| formula | method | result |
|---|---|---|
| B-doped Rh Σ27(115) grain boundary (interstitial site 1) | r2SCAN (on a learned potential's structure, grain ang: 15, mesh ang: 36, relaxed ang: 10) | GB segregation energy E_seg per defect -1.11 eV; boundary energy γ 0.476 J/m2 |
| Cu Σ11(113) GB with B and H co-segregated to interstitial sites 1 and 2 respectively | PET-MAD (a learned potential, grain ang: 18, relaxed ang: 13) | GB segregation energy E_seg per defect -0.376 eV; boundary energy γ -0.794 J/m2; excess free volume 0.683 Å |
| (101̄2) GB in Ru (configuration 2) with S and O interstitials at sites 1 and 3, respectively | PET-MAD (a learned potential) | GB segregation energy E_seg per defect -1.66 eV; boundary energy γ 0.135 J/m2; excess free volume 0.411 Å |
| a Σ17(410) grain boundary in Mo with C in hole 1 | PET-MAD (a learned potential) | GB segregation energy E_seg per defect -2.04 eV; boundary energy γ 1.05 J/m2; excess free volume 0.253 Å |